[r²SCAN] CaRh2GaGe in I4mm: computed band gap = 0.00 eV
[r²SCAN] Cs3 F5 Zn1 in I4/mcm: computed band gap = 5.19 eV
[r²SCAN] B5 Ba1 Na1 O9 in P2₁/c: computed band gap = 5.60 eV
[r²SCAN] Mg5Sn2Ge2 in Cmce: computed band gap = 0.00 eV
[HSE] CaMg5Bi4 in P-3m1: computed band gap = 0.52 eV
[HSE] Cl5 Pa1 Tl1 in C2/c: computed band gap = 3.27 eV
[HSE] C₁₆H₁₃NO₄ in P1̄: computed band gap = 2.81 eV
[HSE] titanium mononitride (TiN) in P6₃/mmc: computed band gap = 0.00 eV; vs lab value: TiN (rock-salt (B1), Fm-3m): band gap = 0 eV (a metal, no gap)
[r²SCAN] Li4 N6 Sn2 Sr3 in C2/m: computed band gap = 1.88 eV
[HSE] Rb2MgAt4 in I4/mmm: computed band gap = 2.62 eV
[r2SCAN+rVV10] tantalum triselenide (TaSe₃) in P2₁/m: computed band gap = 0.00 eV
[r²SCAN] Au1 Ge1 Se1 in Pca2₁: computed band gap = 0.00 eV
[r²SCAN] F12 K5 Np2 in C2/m: computed band gap = 0.00 eV
[HSE] Ca1 Np4 O12 in C2/m: computed band gap = 2.52 eV
[HSE] F3 Na2 O4 S1 V1 in P1̄: computed band gap = 3.49 eV
[GW (G0W0@HSE06)] S1 Sc4 Se5 in C2/m: computed band gap = 1.06 eV